Task: estimate the rev-vdW-DF2 result for Mn$_{2}$Sb$_{2}$Te$_{5}$ (#164) (antiferromagnetic order between adjacent (10-11) planes).
Answer: volume per atom 28.6 Å3/atom

Q: What does PET-OMAD-S (machine-learned potential) give for NbSiC$_{2}$ (#160)?
A: The isotropic shear modulus μ (Hill approximation) is 76.48 GPa, the Young's modulus (Voigt–Reuss–Hill average) is 203.1 GPa, the elastic tensor component C$_{11}$ is 332.0 GPa, the elastic tensor component C$_{12}$ is 104.7 GPa, the elastic tensor component C$_{13}$ is 132.1 GPa and the elastic tensor component C$_{33}$ is 370.9 GPa.

Task: estimate the vdW-DF result for ScBN$_{2}$ (#156) (remark: doubtful).
Answer: CBM effective mass 0.96 mₑ

Q: What does PBE0 give for Li$_{2}$CoCl$_{4}$ (#65)?
A: The calculated band gap is 4.14 eV.